r²SCAN+rVV10 gives cation-codoped polar orthorhombic Hf0.5Zr0.5O2 containing La (6.25% of cation sites) and Ta (6.25% of cation sites) (clamped to the polar phase's (001) plane at 0% biaxial strain, in its own lowest orientation, one quasi-random Hf14Zr14La2Ta2O64 cell) a mean Bader charge on La atoms of 2.15 e, a mean Bader charge on Hf atoms of 2.73 e, a mean Bader charge on Zr atoms of 2.69 e, a mean Bader charge on Ta atoms of 3.03 e and a mean Bader charge on O atoms of -1.35 e. r²SCAN+rVV10 predicts that the band of the Zn-O stretch of OH bonded to Zn (mixed with the Zn-O stretch of O bonded to Si and Zn; motion of the slab's own bonds; one mode per cell) at the reacting site before the step Zn-O-H* + Hf(NMe2)4 → Zn-O-Hf(NMe2)3* + HNMe2 (earlier: ZnMe2 binds at O-H and loses Me as CH4, then H2O replaces the grafted group's Me with OH, releasing CH4) on α-cristobalite SiO2(101) with 4.9 single silanols per nm² (1.6 nm² cell) (remark: not checked against measurements; less sure, as it couples to atoms that were held) has an IR intensity per cell from the dynamic dipole normal to the surface of 6.2 km/mol. rev-vdW-DF2//r²SCAN+rVV10 gives the reaction CH2* → CH* + H* (decomposition of an adsorbed fragment; the group's H moves to a surface Ge atom that is bonded to its site) bridging neighbouring atoms of two dimers in one row (Ge and Ge) on otherwise clean Ge(001)-2×1 (2.56 nm² cell) (remark: not checked against measurements; other bonds change too; the surface rearranged as it relaxed) an energy of the products relative to the reactants of 0.72 eV. r²SCAN on HSE06 geometries gives the Ca(Al)-Mg(Al) complex in w-AlN (charge +1, spin 3/2, about Cs symmetry, nucleus: Al with 4 N at 1.85 to 1.95 Å, 4.08 Å from the atom with the most spin, mean of 2 alike) (remark: a state with opposed spins is lower; the ground state is unsure; the isotropic part lacks core polarization) a ²⁷Al Fermi contact coupling A_iso of -7.08 MHz and a ²⁷Al anisotropic hyperfine constant b (A∥ = a + 2b) of 0.23 MHz. HSE06 predicts that the Y(La)-Vac(O) complex in hexagonal La2O3 (charge -1, spin 1/2, on the O site with 6 La at a mean 2.73 Å, about C1 symmetry, nucleus: La with 7 O at 2.31 to 2.76 Å, 3.96 Å from the atom with the most spin) (remark: this charge is never the stable one; the defect's images may have set the spin's place; the isotropic part lacks core polarization) has an eigenvalue of the ¹³⁹La hyperfine interaction tensor with the smallest absolute value of 15.1 MHz, a principal ¹³⁹La hyperfine coupling of second-largest magnitude of 15.6 MHz and a principal ¹³⁹La hyperfine coupling of largest magnitude of 16.2 MHz. r²SCAN+rVV10 on rev-vdW-DF2 geometries predicts that an ordered monolayer of the thiol C11H24S (R-SH → RS* + ½ H2, R = undecyl) on clean Rh(111) (remark: not checked against measurements; a small difference, which magnifies errors) has a reaction energy per additional molecule as coverage goes from 4.02 to 4.60 nm⁻² (negative if favourable) of -2.6 eV and a reaction energy per additional molecule as coverage goes from 4.60 to 5.36 nm⁻² (negative if favourable) of -1.6 eV. r²SCAN+rVV10 on r²SCAN geometries gives the recoil ejection of Si from the surface of (000-1)-oriented 4H-SiC surface bearing one H per top C atom (kick along the outward normal to the Si atom, which has 4 Si-C bonds to the surface and lies 1.70 Å below the highest atom, 0.98 nm² cell at 0 K) (remark: not checked against measurements) a ΔE for removal of neutral Si to infinity (all atoms frozen) of 13.40 eV. r²SCAN+rVV10 predicts that clean In0.5Ga0.5As(110) with adsorbed C2H6 (coverage 0.69 per nm², intact) (remark: this method missed its lab check; the alloy is an ordered stand-in) has an energy of adsorption, negative when adsorption is favorable of -0.30 eV. r2SCAN gives a vacancy of Sn in rutile SnO2 [P42/mnm] (net spin 2 μB at charge -2 and 1 μB at charge -3) (remark: one charge is never the lowest (negative U); this method missed its lab check) a (2-/3-) triple acceptor level above the valence band of 1.34 eV and a (2-/3-) triple acceptor level below the conduction band of 0.44 eV. r2SCAN gives N on O's site next to Sr on Hf's site in HfZrO4 [Pc] (polar orthorhombic phase, Hf and Zr in alternate (001) planes, charge -1, at a 4-fold site of O, C1 symmetry, local vibrational mode: the only one, mainly a stretch of O-N) (remark: may lie within the host's longitudinal optical band) a kinetic energy distribution (KED) fraction for the N atom in the defect of 0.44 and a fractional contribution to the kinetic energy of the mode from one oxygen atom located 1.53 Å from the defect nitrogen of 0.42. LDA gives bilayer MoSSe along the AbA BcB → AbA CaC sliding path (bottom layer Se-Mo-S, top layer S-Mo-Se, read upward) (at +2% biaxial strain, sites lettered from the bottom, anions in capitals) (remark: the same calculation in r2SCAN+rVV10 missed its lab check) a shear domain-wall width w from the Frenkel-Kontorova (FK) model of 3.16 nm. HSE06-D3(BJ)//r²SCAN+rVV10 gives the reaction N-H* + Ti(OMe)4 → N-Ti(OMe)3* + MeOH (first ligand exchange) on β-Si3N4(0001) with 6.0 NH2 and 6.0 NH per nm² (1.50 nm² cell) (remark: not checked against measurements) an adsorption energy E_ads of the reactant (negative = exothermic) of -0.93 eV, a reaction energy with reactants and products at infinite separation of -0.12 eV, a ΔE (separated reactants → adsorbed products, before desorption) of -0.56 eV and a desorption energy E_des of the gaseous product of 0.45 eV. r²SCAN+rVV10 predicts that a Ga adatom on Pt(111) (remark: the program warned about an electronic state) has an adatom–Pt bond length (shortest) at the lowest-barrier diffusion transition state of 2.43 angstrom, a Δz from the clean surface's topmost atom, at the saddle point of the hop with the lowest activation energy of 1.99 angstrom, an atoms-in-molecules (AIM) charge at the saddle point of the minimum-barrier hop of 0.61 e and a magnitude of the adatom's Hirshfeld magnetic moment (spin only) at the easiest hop's transition state of 0.00 μ_B. rev-vdW-DF2//r²SCAN+rVV10 gives the ligand transfer F* + Zn(CH3)2 → CH3* + ZnF(CH3), which hands CH3 to a top Sc atom (originally bonded to 5 F) on 5-fold site on the ScF3(100) surface (1.62 nm² cell) (remark: not checked against measurements; the product has a lower form) a ΔE (separated reactants → separated products) of 2.07 eV. HSE06 + transition-state theory with r²SCAN prefactors predicts that interstitial H in a-InGaZnO4 at a reduced density of 4.75 g/cm³ (168-atom sample no. 5) (remark: a learned potential made the glass; the activation energy is too high, to judge by measurements) has a log10 diffusion coefficient (cm²/s) of the defect with charge +1 at T = 100 °C of -20.7, a log10 diffusion coefficient (cm²/s) of the defect with charge +1 at T = 200 °C of -16.5, a log10 diffusion coefficient (cm²/s) of the defect with charge +1 at T = 300 °C of -13.9 and a log10 diffusion coefficient (cm²/s) of the defect with charge +1 at T = 400 °C of -12.0. B3LYP-D4/C-PCM gives the breaking of the silicon-silicon bond in Si(SiH3)2(OH)-SiH3 (a molecular model of silicon) by the OH⁻ ion in water (no further explicit waters, etchant at 1 mol/L, associative path) (remark: this method missed its lab check; with so few waters the barrier may be far off) a free-energy increase ΔG at 25 °C between the two states identified by ωB97M-V as setting the barrier of 70.6 kJ mol⁻¹.